Within PBEsol+DMFT, ordered Sr0.5Ca0.5NbO3 (Pmn21) is found to have a largest persistent d-electron local moment in the paramagnet of 0.230 Bohr magnetons, a largest instantaneous d-shell magnetic moment of 1.497 Bohr magnetons and a quasiparticle mass renormalisation of 1.279.
Within PBEsol+DMFT, CsLiLaRuO6 (F-43m) is found to have a largest persistent d-electron local moment in the paramagnet of 0.508 Bohr magnetons, a largest instantaneous d-shell magnetic moment of 1.762 Bohr magnetons and a quasiparticle mass renormalisation of 1.258.
Mn2Ru5RhGa4 (Cm) was studied in PBEsol+DMFT (remark: not the ground state), where its largest persistent d-electron local moment in the paramagnet equals 3.010 Bohr magnetons and its largest instantaneous d-shell magnetic moment equals 3.302 Bohr magnetons.
Within PBEsol+DMFT, T′-lanthanum copper oxide (I4/mmm) is found to have a largest persistent d-electron local moment in the paramagnet of 0.153 Bohr magnetons, a largest instantaneous d-shell magnetic moment of 0.729 Bohr magnetons and a quasiparticle mass renormalisation of 1.456.
Within PBEsol+DMFT, MnFe7 (Fm-3m) is found to have a largest persistent d-electron local moment in the paramagnet of 2.914 Bohr magnetons and a largest instantaneous d-shell magnetic moment of 3.299 Bohr magnetons.
Within PBEsol+DMFT, PbCuAsS4 (I-4) (33% unlike-species pairs, I-4 ordering) is found to have a largest persistent d-electron local moment in the paramagnet of 0.048 Bohr magnetons, a largest instantaneous d-shell magnetic moment of 0.498 Bohr magnetons and a quasiparticle mass renormalisation of 1.023.
Within PBEsol+DMFT, MnSn2TaO8 (Immm) is found to have a largest persistent d-electron local moment in the paramagnet of 3.892 Bohr magnetons and a largest instantaneous d-shell magnetic moment of 3.967 Bohr magnetons.
PdSn (P6/mmm) (at the lattice parameters of AgSn) was studied in PBEsol+DMFT, where its largest persistent d-electron local moment in the paramagnet equals 0.020 Bohr magnetons, its largest instantaneous d-shell magnetic moment equals 0.676 Bohr magnetons and its quasiparticle mass renormalisation equals 1.016.
Within PBEsol+DMFT, Ti4Mn3Ru (Pmmm) ((001) biaxial strain, ε = -1.6%) is found to have a largest persistent d-electron local moment in the paramagnet of 0.453 Bohr magnetons, a largest instantaneous d-shell magnetic moment of 1.965 Bohr magnetons and a quasiparticle mass renormalisation of 1.377.
FeCoPt (P63/mmc) (3 GPa) was studied in PBEsol+DMFT, where its largest persistent d-electron local moment in the paramagnet equals 2.494 Bohr magnetons and its largest instantaneous d-shell magnetic moment equals 2.742 Bohr magnetons.
MnGa2SbO8 (Cmmm) was studied in PBEsol+DMFT, where its largest persistent d-electron local moment in the paramagnet equals 2.287 Bohr magnetons, its largest instantaneous d-shell magnetic moment equals 2.690 Bohr magnetons and its quasiparticle mass renormalisation equals 1.845.
Within PBEsol+DMFT, Hf2Ni2GaBi (P-4m2) is found to have a largest persistent d-electron local moment in the paramagnet of 0.007 Bohr magnetons and a largest instantaneous d-shell magnetic moment of 1.005 Bohr magnetons.
PdAl2F5 (P4/mmm) (at the lattice parameters of PdTl2F5) was studied in PBEsol+DMFT, where its largest persistent d-electron local moment in the paramagnet equals 1.668 Bohr magnetons and its largest instantaneous d-shell magnetic moment equals 1.747 Bohr magnetons.
Within PBEsol+DMFT, CaRuCuSi2 (I-4m2) ((001) biaxial strain, ε = -1%) is found to have a largest persistent d-electron local moment in the paramagnet of 0.098 Bohr magnetons, a largest instantaneous d-shell magnetic moment of 1.401 Bohr magnetons and a quasiparticle mass renormalisation of 1.077.
Within PBEsol+DMFT, Fe3Sn2 (R-3m) (+3% equibiaxial strain in (0001), other strain components zero) is found to have a largest persistent d-electron local moment in the paramagnet of 1.618 Bohr magnetons, a largest instantaneous d-shell magnetic moment of 2.243 Bohr magnetons and a quasiparticle mass renormalisation of 3.973.
BaYPdNiO5 (P4mm) (2.5 GPa) was studied in PBEsol+DMFT, where its largest persistent d-electron local moment in the paramagnet equals 0.887 Bohr magnetons, its largest instantaneous d-shell magnetic moment equals 1.507 Bohr magnetons and its quasiparticle mass renormalisation equals 3.257.
Within PBEsol+DMFT, ReRu3 (P63/mmc) is found to have a largest persistent d-electron local moment in the paramagnet of 0.077 Bohr magnetons, a largest instantaneous d-shell magnetic moment of 1.550 Bohr magnetons and a quasiparticle mass renormalisation of 1.131.
CrPt6Ga (P4/mmm) was studied in PBEsol+DMFT, where its largest persistent d-electron local moment in the paramagnet equals 3.267 Bohr magnetons and its largest instantaneous d-shell magnetic moment equals 3.575 Bohr magnetons.
FeIr8 (I4/mmm) was studied in PBEsol+DMFT, where its largest persistent d-electron local moment in the paramagnet equals 1.026 Bohr magnetons, its largest instantaneous d-shell magnetic moment equals 2.128 Bohr magnetons and its quasiparticle mass renormalisation equals 1.325.
Ag2MnGeSe4 (I-42m) was studied in PBEsol+DMFT, where its largest persistent d-electron local moment in the paramagnet equals 4.802 Bohr magnetons and its largest instantaneous d-shell magnetic moment equals 4.823 Bohr magnetons.
Within PBEsol+DMFT, TiMn2P2 (I4/mmm) is found to have a largest persistent d-electron local moment in the paramagnet of 0.349 Bohr magnetons, a largest instantaneous d-shell magnetic moment of 1.858 Bohr magnetons and a quasiparticle mass renormalisation of 1.389.
Ru6CoNi3 (P4mm) ((001) biaxial strain, ε = -2.4%) was studied in PBEsol+DMFT, where its largest persistent d-electron local moment in the paramagnet equals 0.461 Bohr magnetons, its largest instantaneous d-shell magnetic moment equals 1.575 Bohr magnetons and its quasiparticle mass renormalisation equals 1.423.
MnIn12 (Im-3) (at 2 GPa) was studied in PBEsol+DMFT, where its largest persistent d-electron local moment in the paramagnet equals 3.574 Bohr magnetons and its largest instantaneous d-shell magnetic moment equals 3.708 Bohr magnetons.
W3VSe8 (P-6m2) ((10-10) biaxial strain, ε = -0.8%) was studied in PBEsol+DMFT, where its largest persistent d-electron local moment in the paramagnet equals 0.572 Bohr magnetons, its largest instantaneous d-shell magnetic moment equals 1.880 Bohr magnetons and its quasiparticle mass renormalisation equals 1.514.
Fe2Ni3Ge (P-3m1) was studied in PBEsol+DMFT, where its largest persistent d-electron local moment in the paramagnet equals 2.357 Bohr magnetons and its largest instantaneous d-shell magnetic moment equals 2.642 Bohr magnetons.
Within PBEsol+DMFT, La2VNiO6 (R-3) ((0001) biaxial strain, ε = -1%) (remark: not the ground state) is found to have a largest persistent d-electron local moment in the paramagnet of 1.831 Bohr magnetons and a largest instantaneous d-shell magnetic moment of 1.886 Bohr magnetons.
Within PBEsol+DMFT, cubic perovskite TlNiF3 (Pm-3m) (remark: not the ground state) is found to have a largest persistent d-electron local moment in the paramagnet of 1.934 Bohr magnetons and a largest instantaneous d-shell magnetic moment of 1.951 Bohr magnetons.
Within PBEsol+DMFT, V (Im-3m) is found to have a largest persistent d-electron local moment in the paramagnet of 0.331 Bohr magnetons, a largest instantaneous d-shell magnetic moment of 1.928 Bohr magnetons and a quasiparticle mass renormalisation of 1.344.
Ti6C (P-31m) (at the lattice parameters of Hf6C) was studied in PBEsol+DMFT, where its largest persistent d-electron local moment in the paramagnet equals 0.215 Bohr magnetons, its largest instantaneous d-shell magnetic moment equals 1.665 Bohr magnetons and its quasiparticle mass renormalisation equals 1.274.
CoI3 (C2/m) (-1.6% uniaxial strain along [010]) was studied in PBEsol+DMFT, where its largest persistent d-electron local moment in the paramagnet equals 0.000 Bohr magnetons and its largest instantaneous d-shell magnetic moment equals 1.291 Bohr magnetons.
Within PBEsol+DMFT, MgTaCo6 (P4/mmm) is found to have a largest persistent d-electron local moment in the paramagnet of 1.037 Bohr magnetons, a largest instantaneous d-shell magnetic moment of 1.629 Bohr magnetons and a quasiparticle mass renormalisation of 2.184.
CoGe4 (P3121) was studied in PBEsol+DMFT, where its largest persistent d-electron local moment in the paramagnet equals 0.000 Bohr magnetons, its largest instantaneous d-shell magnetic moment equals 1.363 Bohr magnetons and its quasiparticle mass renormalisation equals 1.107.